{"formula": "cleavage of the Ti–O bond by H₂O₂ (O–O bond retained) in water for the Ti(OH)F₂-OTi(OH)₃ cluster model of TiO₂", "case": "1 M etchant, 3 more waters treated explicitly, bond from the metal to the incoming group forms first", "xc": "LC-ωPBE-D3(BJ)/SMD//B3LYP-D4", "remark": "this method missed its lab check; includes the metal's uptake of water; the metal may hold too few waters; forms with a further bridge, which can be much lower, were left out", "Gibbs energy of the third intermediate relative to the separated reactants (with the bond whole and a new group other than water on the metal, 25 °C) [kJ/mol]": -45.8, "Gibbs energy of the fourth transition state relative to the separated reactants (Ti-O breaks, 25 °C) [kJ/mol]": -8.6, "Gibbs energy of the product complex relative to the separated reactants (25 °C) [kJ/mol]": -29.7}
{"formula": "the aqueous cleavage of the Sn-O bond of Sn(OH)3-OSn(OH)3 (a cluster model of SnO2) by HF2⁻", "case": "6 further explicit waters, etchant at 1 mol/L, a path on which the metal first binds the new group", "xc": "r2SCAN-D4/SMD//B3LYP-D4", "remark": "this method missed its lab check; includes the metal's uptake of water; the metal may hold too few waters; forms with a further bridge, which can be much lower, were left out", "Gibbs energy of the third intermediate relative to the separated reactants (with the bond whole and a new group other than water on the metal, 25 °C) [kJ/mol]": -123.5, "Gibbs energy of the product complex relative to the separated reactants (25 °C) [kJ/mol]": -158.1}
{"formula": "Ti-O cleavage reaction in the wet etch of Ti silicate by aqueous HF₂⁻ (model cluster Ti(OSiH₃)₂(OH)-OSiH₃)", "case": "1 M etchant, 3 more waters treated explicitly, bond from the metal to the incoming group forms first", "xc": "r2SCAN-D4/SMD//B3LYP-D4", "remark": "this method missed its lab check; includes the metal's uptake of water; the metal may hold too few waters; forms with a further bridge, which can be much lower, were left out", "Gibbs energy of the third intermediate relative to the separated reactants (with the bond whole and a new group other than water on the metal, 25 °C) [kJ/mol]": -29.8, "Gibbs energy of the product complex relative to the separated reactants (25 °C) [kJ/mol]": -35.4}
{"formula": "aqueous Zr(OH)₃-OZr(OH)₃ + HF₂⁻ reaction (Zr–O cleavage, ZrO₂ cluster model)", "case": "1 supplementary explicit water, [etchant] 1 mol/L, the new group coordinating to the metal as the first step", "xc": "PBE0-D3(BJ)/SMD//B3LYP-D4", "remark": "this method missed its lab check; includes the metal's uptake of water; the metal may hold too few waters; with so few waters the separated reactants lie too high, so the etchant seems too reactive; forms with a further bridge, which can be much lower, were left out", "Gibbs energy of the third intermediate relative to the separated reactants (with the bond whole and a new group other than water on the metal, 25 °C) [kJ/mol]": -94.4, "Gibbs energy of the product complex relative to the separated reactants (25 °C) [kJ/mol]": -57.9}